First-principles data

MoTiHfS6, two-dimensional crystal; HSE06; magnetization M 0.24 μ_B/atom
PbSiO3 (Pm-3m), -0.8% biaxial strain in the (111) plane; PET-OMat-S (machine-learned potential); strain energy per atom 2.287 meV/atom; mean in-plane normal stress in the tension-positive convention -4.346 GPa